Computed values

Within r2SCAN meta-GGA, Ba3NPb in P6_3/mmc, hexagonal is found to have a density of 5.96 g/cm³, an energy above competing phases of -3 meV/atom, a cohesive energy of 3.48 eV/atom and a states at Fermi level of 0.56 per eV per atom.
Within r2SCAN meta-GGA, CeGeIr in Pnma, orthorhombic is found to have a density of 11.39 g/cm³, an energy above competing phases of -24 meV/atom, a cohesive energy of 5.93 eV/atom and a states at Fermi level of 1.29 per eV per atom.
YZrPb in P4/nmm was studied in r2SCAN meta-GGA, where its density equals 7.96 g/cm³, its energy above competing phases equals -11 meV/atom, its cohesive energy equals 4.78 eV/atom and its states at Fermi level equals 0.60 per eV per atom.
ScRhTe in F-43m was studied in r2SCAN meta-GGA, where its density equals 7.40 g/cm³, its energy above competing phases equals -83 meV/atom and its cohesive energy equals 5.11 eV/atom.
Within r2SCAN+rVV10, CsNiAs in P4/nmm is found to have a density of 4.57 g/cm³, an energy above competing phases of 50 meV/atom, a cohesive energy of 3.33 eV/atom and a states at Fermi level of 0.60 per eV per atom.
Within GGA-PBEsol, GaRuU in P-62m, hexagonal is found to have a density of 12.95 g/cm³, an energy above competing phases of 62 meV/atom and a states at Fermi level of 1.91 per eV per atom.
Within r2SCAN meta-GGA, MnRh36Sn23 in R3, rhombohedral is found to have a density of 10.15 g/cm³, an energy above competing phases of 94 meV/atom, a cohesive energy of 4.90 eV/atom and a states at Fermi level of 0.34 per eV per atom.
Within r2SCAN meta-GGA, Ir2La2Ni in Immm, orthorhombic is found to have a density of 11.40 g/cm³, an energy above competing phases of 43 meV/atom, a cohesive energy of 5.97 eV/atom and a states at Fermi level of 0.43 per eV per atom.
α-lanthanum(III) sulfide was studied in r2SCAN+rVV10, where its density equals 4.98 g/cm³, its energy above competing phases equals -77 meV/atom and its cohesive energy equals 6.08 eV/atom. Experiment gives it a density of 4.93 g/cm³ (type A). Experiment gives La2S3 (phase not stated) a cohesive energy of 6.04 eV per atom (heats of formation).
AuBiK2 in Cmcm, orthorhombic was studied in r2SCAN meta-GGA, where its density equals 5.66 g/cm³, its energy above competing phases equals -29 meV/atom and its cohesive energy equals 2.38 eV/atom.
Cu3Au-type Ir3Sc was studied in r2SCAN meta-GGA, where its density equals 17.16 g/cm³, its energy above competing phases equals 6 meV/atom, its cohesive energy equals 7.01 eV/atom and its states at Fermi level equals 1.07 per eV per atom.
Within r2SCAN+rVV10, ClSeZr in Pmmn, orthorhombic is found to have a density of 4.75 g/cm³, an energy above competing phases of 11 meV/atom, a cohesive energy of 5.15 eV/atom and a states at Fermi level of 0.44 per eV per atom.
Within r2SCAN meta-GGA, GeS4Zn2 in I-4, tetragonal is found to have a density of 3.81 g/cm³, an energy above competing phases of 19 meV/atom and a cohesive energy of 3.38 eV/atom.
Within r2SCAN+rVV10, In2SeTe2 in Cc, monoclinic is found to have a density of 5.52 g/cm³, an energy above competing phases of 11 meV/atom and a cohesive energy of 3.09 eV/atom.
MgZn2-type BaMg2 was studied in r2SCANh, where its density equals 3.03 g/cm³.
Within r2SCAN meta-GGA, BaInSn in P63/mmc is found to have a density of 5.86 g/cm³, an energy above competing phases of -26 meV/atom, a cohesive energy of 3.25 eV/atom and a states at Fermi level of 0.21 per eV per atom.
Ru4AlGe3 in R3 was studied in r2SCAN meta-GGA, where its density equals 9.58 g/cm³, its energy above competing phases equals 36 meV/atom, its cohesive energy equals 5.41 eV/atom and its states at Fermi level equals 0.35 per eV per atom.
Within r2SCAN meta-GGA, L10 GaMn in P4/mmm, tetragonal is found to have a density of 7.33 g/cm³, an energy above competing phases of -50 meV/atom, a cohesive energy of 3.27 eV/atom and a states at Fermi level of 0.33 per eV per atom.
ZnIn2SnP4 in I-4 was studied in r2SCAN+rVV10, where its density equals 4.67 g/cm³ and its cohesive energy equals 3.38 eV/atom.
RaGe7N10 in Pc was studied in r2SCAN meta-GGA, where its density equals 5.78 g/cm³, its energy above competing phases equals 21 meV/atom and its cohesive energy equals 4.54 eV/atom.
Within r2SCAN meta-GGA, V3Zn in Cmmm, orthorhombic is found to have a density of 6.76 g/cm³, an energy above competing phases of 8 meV/atom, a cohesive energy of 3.91 eV/atom and a states at Fermi level of 0.89 per eV per atom.
Within r2SCAN+U, Ge2LiO6V in C2/c, monoclinic is found to have a density of 4.37 g/cm³ and an energy above competing phases of 13 meV/atom.
Mg16N24Ta7V in Pm, monoclinic (no spin) was studied in r2SCANh, where its density equals 5.45 g/cm³.
F7K3Te in Cm, monoclinic was studied in r2SCAN+rVV10, where its density equals 3.14 g/cm³, its energy above competing phases equals 41 meV/atom and its cohesive energy equals 3.75 eV/atom.